{"compound": "KVF6", "space_group": "#148", "method": "HSE", "calculated least direct gap [eV]": 5.07}
{"compound": "Zn4TeBr6", "space_group": "F-43m", "method": "r²SCAN", "volume [Å³ per atom]": 35.1}
{"compound": "MoO3·H2O", "space_group": "#40", "method": "r2SCAN+D4", "density [g/cm³]": 3.52, "energy above competing phases [meV/atom]": 19, "expt.": "H2MoO4 (phase not stated): density 3.112 g/cm³"}
{"compound": "Cr2VN3", "space_group": "#189", "method": "r²SCAN", "remark": "the magnetic order is undecided", "net moment [μB per atom]": 0.22}
{"compound": "SnWO3F2", "space_group": "#1", "method": "r2SCAN with independent particles and HSE06's gap", "electronic permittivity by independent particles": 4.16, "spread of the onset of absorption between polarisations [eV]": 0.29, "limiting solar efficiency of a film 500 nm thick [%]": 0.2, "absorption coefficient at 589 nm [per μm]": 0.00}
{"compound": "Hg2Zn3(CN)4Cl2", "space_group": "Cm", "method": "r2SCAN+rVV10", "net moment [μB per atom]": 0.00}
{"compound": "KNaPb2O3", "space_group": "#17", "method": "r²SCAN", "net moment [μB per atom]": 0.00}
{"compound": "BaPbO2", "space_group": "#6", "method": "r²SCAN", "net moment [μB per atom]": 0.00}
{"compound": "Cu5ZnAl3", "space_group": "#189", "method": "GGA-PBEsol", "rise of pressure for each kelvin at fixed volume and 300 K by PBEsol [MPa/K]": 6.49}
{"compound": "LiPtTe", "space_group": "#216", "method": "GGA-PBEsol", "logarithmic mean energy of the phonons that couple [meV]": 9.4, "London penetration depth without defects [nm]": 44, "coherence length without defects [nm]": 344, "spread of the superconducting gap over the Fermi surface [%]": 23, "product of λ and the phonons' mean square energy [meV²]": 152}
{"compound": "CsAgI2", "space_group": "#119", "method": "r2SCAN+rVV10", "density [g/cm³]": 5.10, "energy above competing phases [meV/atom]": 10, "cohesive energy [eV/atom]": 2.75}
{"compound": "HgNiS2", "space_group": "#14", "method": "HSE06 with spin-orbit coupling", "excess of the least direct gap over the band gap by HSE06 with spin-orbit coupling [eV]": 0.41, "narrowing of HSE06's band gap by spin-orbit coupling [eV]": 0.00}
{"compound": "HgTiO3", "space_group": "#12", "method": "r2SCAN+D4", "volume [Å³ per atom]": 13.7}
{"compound": "ReAlSi", "space_group": "#5", "method": "HSE", "calculated least direct gap [eV]": 1.23}
{"compound": "HIO3", "space_group": "P212121", "method": "HSE06 with spin-orbit coupling", "excess of the least direct gap over the band gap with spin-orbit coupling in HSE06 [eV]": 0.09, "valley splitting of the valence edge in HSE06 [meV]": 31}
{"compound": "ThZn2", "space_group": "#191", "method": "r²SCAN", "width of the hyperbolic range of photon energy [eV]": 0.00, "chroma C*": 2, "lightness L*": 87, "redness a*": -2, "yellowness b*": 2, "least plasma energy over polarisations [eV]": 4.38}
{"compound": "ZnCN2", "space_group": "#160", "method": "r²SCAN", "density [g/cm³]": 3.24, "energy above competing phases [meV/atom]": 7, "cohesive energy [eV/atom]": 4.81}
{"compound": "BaSrCu2Si2", "space_group": "P-3m1", "method": "r²SCAN", "density [g/cm³]": 4.74, "energy above competing phases [meV/atom]": 56, "cohesive energy [eV/atom]": 3.83, "states at Fermi level [per eV per atom]": 0.79}
{"compound": "ScHfC2", "space_group": "#166", "method": "r²SCAN", "density [g/cm³]": 8.13, "energy above competing phases [meV/atom]": 124, "cohesive energy [eV/atom]": 7.12, "states at Fermi level [per eV per atom]": 0.46}
{"compound": "CsTlO2", "space_group": "#12", "method": "r²SCAN", "net moment [μB per atom]": 0.00}
{"compound": "(BrCl)2(BrF3)", "space_group": "P1", "method": "r2SCAN+rVV10", "net moment [μB per atom]": 0.00}
{"compound": "La3ThAs4", "space_group": "#221", "method": "r²SCAN", "resistivity at 300 K of a square wire 8 nm wide in r2SCAN [μΩ cm]": 50.3}
{"compound": "MgAlGe", "space_group": "P4/nmm", "method": "r²SCAN", "volume [Å³ per atom]": 18.7}
{"compound": "SrCdSn2O6", "space_group": "#146", "method": "a calculation of effective masses (r2SCAN on HSE06's structure, without spin-orbit coupling)", "hole mass in the lightest direction [mₑ]": 2.91, "hole mass in the heaviest direction [mₑ]": 6.12, "holes' distance to the next band at their edge [eV]": 0.17, "least vertical distance from the electrons' band to the next, near its edge, in r2SCAN [eV]": 3.03, "holes' least distance to the next band, among the states near their edge [eV]": 0.00}
{"compound": "FrLaO2", "space_group": "#33", "method": "HSE", "volume [Å³ per atom]": 28.0}
{"compound": "Sr2AgZn3", "space_group": "#44", "method": "r²SCAN", "net moment [μB per atom]": 0.00}
{"compound": "MgReCO6", "space_group": "P-1", "method": "r²SCAN", "density [g/cm³]": 3.75, "cohesive energy [eV/atom]": 5.70}
{"compound": "GaSeBr", "space_group": "#14", "method": "rev-vdW-DF2", "calculated band gap [eV]": 2.20}
{"compound": "LuTe", "space_group": "#194", "method": "r2SCAN+rVV10, from the optical spectrum", "plasma energy of the free electrons [eV]": 2.73}
{"compound": "KAu3Te2", "space_group": "#12", "method": "r²SCAN", "volume [Å³ per atom]": 27.2}
{"compound": "Cs3BiBr6", "space_group": "#84", "system": "gap: HSE06", "method": "the Bethe-Salpeter equation (on r2SCAN's bands, from HSE06's gap)", "photon energy of the first bright exciton (counted from HSE06's gap) [eV]": 3.24}
{"compound": "SiOSe", "space_group": "#14", "method": "r2SCAN+rVV10", "density [g/cm³]": 3.22, "energy above competing phases [meV/atom]": 97, "cohesive energy [eV/atom]": 5.14}